DFT results

According to TASK, N (Immm) (remark: doubtful) has a harmonic mean of the directional hole effective masses of 6.380 mₑ.